Calculated properties

When RbNa₂Cu₃As₂ in R3̄m, #166 is calculated with r²SCAN, the zz component of the Rb electric-field-gradient tensor in its principal axis system is -1.58 ×10²¹ V/m², the Rb quadrupolar asymmetry parameter ηQ is 0.00, the magnitude of e²qQ/h at the Rb site is 5.09 MHz, the highest Rb NQR frequency is 2.54 MHz, the zz component of the Na electric-field-gradient tensor in its principal axis system is 0.94 ×10²¹ V/m² and the Na quadrupolar asymmetry parameter ηQ is 0.00. We ran r²SCAN on Zr₂RhZn₂In₆ in P4/mmm, #123 and found that its density of states at the Fermi level is 0.31 per eV per atom. When LaHf₂F₁₁ in Ibam, #72 is calculated with r²SCAN, the ratio of bulk modulus to shear modulus is 1.92, the vl is 5.25 km s⁻¹, the shear sound velocity is 2.91 km s⁻¹, the mean acoustic wave velocity is 3.24 km s⁻¹, the Debye temp. is 386 K and the minimum lattice thermal conductivity is 0.99 W/(m·K). We ran r²SCAN on CaInSn₄ in Cmmm, #65 and found that its Sn 5p orbital occupancy per atom is 2.5 and its band center ε_5p − EF of occupied Sn states is -3.05 eV. When YSc₅Al₄ in P4/mmm, #123 is calculated with r²SCAN, the intensity reflection coefficient at 450 nm is 56 %, the intensity reflection coefficient at 550 nm is 58 %, the intensity reflection coefficient at 633 nm is 58 % and the intensity reflection coefficient at 650 nm is 58 %. We ran r2SCAN+rVV10 on SrSb₃ in C2/m, #12 and found that its zz component of the Sr electric-field-gradient tensor in its principal axis system is 2.71 ×10²¹ V/m², its Sr quadrupolar asymmetry parameter ηQ is 0.60, its magnitude of e²qQ/h at the Sr site is 20.0 MHz and its highest Sr NQR frequency is 3.24 MHz. When PrCuGa₃ in I4mm, #107 is calculated with r²SCAN (remark: metallic, and in good metals electrons carry most of the heat), the ratio of bulk modulus to shear modulus is 1.78, the vl is 4.61 km s⁻¹, the shear sound velocity is 2.62 km s⁻¹, the mean acoustic wave velocity is 2.91 km s⁻¹, the Debye temp. is 327 K and the minimum lattice thermal conductivity is 0.78 W/(m·K). When SrCdInCl5 in C2/c is calculated with r2SCAN+rVV10, the theoretical band gap is 3.61 eV.